[r²SCAN+rVV10 with HSE06 band edges] molybdenum (100)–monolayer tin selenide interface (remark: the sheet didn't stay whole; this method failed a lab check: a barrier's change between two contacts, against spectra): electron barrier = 0.554 eV, hole barrier = 0.991 eV
[r²SCAN with HSE06 band edges] Tl on BeTe(110) (remark: this method failed a lab check: a barrier's change between two contacts on one III–V crystal; this method failed a lab check: a barrier's change between two nitrides or other such compounds on Si or Ge): electron barrier = 2.32 eV, hole barrier = 0.09 eV
[r²SCAN with HSE06 band edges] AlGaN2 (0001) with an Er5Ga3 overlayer (remark: this method failed its lab check; 4f levels left out): electron barrier = 2.12 eV, hole barrier = 2.07 eV
[r²SCAN+rVV10 with HSE06 band edges] zirconium ditelluride–monolayer tin disulfide interface (remark: this method failed a lab check: a barrier's change between two contacts, against spectra): electron barrier = 0.282 eV, hole barrier = 2.181 eV
[r²SCAN with HSE06 band edges] indium phosphide (001) with a NbCrN overlayer (remark: this method failed its lab check): electron barrier = 0.27 eV, hole barrier = 1.06 eV
[r²SCAN with hybrid band edges] germanium channel with an a-MgO dielectric (remark: a learned potential made the glass; this method failed its lab check): electron barrier = 2.415 eV, hole barrier = 2.627 eV; vs observed: the interface of Ge with MgO: conduction band offset 3.48 eV (MgO's edge is the higher, from measured valence offset and band gaps 7.83 and 0.67 eV, XPS core-level), valence band offset 3.68 eV (Ge's edge is the higher, MgO film on n-type Ge(001), XPS core-level)
[r²SCAN+rVV10 with HSE06 band edges] Im-3m K(111) on P63mc ZnS(0001)A [4H polytype] (remark: this method failed a lab check: a barrier's change between two metals on one substrate): electron barrier = 0.80 eV, hole barrier = 2.64 eV
[r²SCAN+rVV10 with HSE06 band edges] WC-type molybdenum phosphide (10-11) deposited on cubic Mg3NF3 (100) (remark: this method failed a lab check: a barrier's change between two metals on one substrate): electron barrier = 2.34 eV, hole barrier = 3.14 eV